First-principles data

Calculations on Ag_Hf in monoclinic HfO₂ (charge 0, spin 1/2, about C1 symmetry, nucleus: Ag with 4 O at 1.94 to 2.01 Å, part of the defect, 3.0 Å from the atom with the most spin) with DD-PBE0 on HSE06 geometries yield a spin density integrated over the atom's Voronoi cell of 0.004 electrons.

With r²SCAN on HSE06 geometries, we obtain for a N_C-Si_C pair in 4H-SiC (P6₃mc) (4H polytype, charge 0, spin 1/2, on the hexagonal site of C and the quasi-cubic site of C, about Cs symmetry, nucleus: C with 4 Si at 1.85 to 1.89 Å, 1.87 Å from the atom with the most spin, mean of 2 alike) (remark: this charge is never the stable one) a spin density integrated over the atom's Voronoi cell of 0.034 electrons.

With PBEsol on HSE06 geometries, we obtain for Pt_Hf in ordered Hf₀.₅Zr₀.₅O₂ (Pc) (polar orthorhombic phase, Hf and Zr in alternate (001) planes, charge -3, spin 1/2, about C1 symmetry, nucleus: Pt with 3 O at 2.00 to 2.26 Å, 1 Zr at 2.77 Å and 1 Hf at 2.94 Å, part of the defect and with the most spin) (remark: this charge is never the stable one) a spin density integrated over the atom's Voronoi cell of 0.586 electrons.